Computed values

rev-vdW-DF2 predicts that the band of the La-O stretch of OH bonded to La (one mode per cell) at the reacting site before the step La-O-H* + HfCl4 → La-O-HfCl3* + HCl (earlier: LaCp3 binds at O-H and loses Cp as CpH, then H2O replaces the grafted group's Cp with OH, releasing CpH (twice)) on alpha-cristobalite SiO2 (101) surface carrying 4.9 × 10¹⁴ single silanols/cm² (1.6 nm² cell) (remark: other bonds also changed, which the equation doesn't show) has a mean length of the bonds involved in the stretch of 2.146 Å.

GGA-PBEsol gives the band of the antisymmetric C-H stretch of CH3 bonded to Si (2 modes per cell) at the reacting site after the step SiH3CH3(g) → SiH3* + CH3* (at the two atoms of one dimer (bare Si and bare Ge)) on otherwise H-covered Si(001)-2×1 (2.4 nm² cell) (remark: the product may have lower forms) a mean length of the bonds involved in the stretch of 1.103 Å.

GGA-PBEsol predicts that the band of the Si-N stretch of NH bonded to Mo and Si (mixed with the Si-N stretch of NH2 bonded to Si; Mo-N stretch of NH bonded to Mo and Si; one mode per cell) at the reacting site after the step N-H* + Mo(NtBu)2(NMe2)2 → N-Mo(NtBu)2(NMe2)* + HNMe2 on (0001)-oriented β-Si3N4 with 6.0 NH2 and 6.0 NH surface species per nm² (1.5 nm² cell) (remark: the product may have lower forms) has a mean length of the bonds involved in the stretch of 1.738 Å.

GGA-PBEsol gives the band of the Si-H stretch of SiH2 bonded to N and O (the lower in wavenumber of 2 such; one mode per cell) at the reacting site before the step O-H* + O-SiH2(NEt2)* → (O)2SiH2* + HNEt2 (earlier: SiH2(NEt2)2 binds at O-H and loses NEt2 as HNEt2) on amorphous InGaZnO4 with 6.9 OH per nm² (1.2 nm² cell) (remark: one small patch, and a learned potential made the glass) a mean length of the bonds involved in the stretch of 1.513 Å.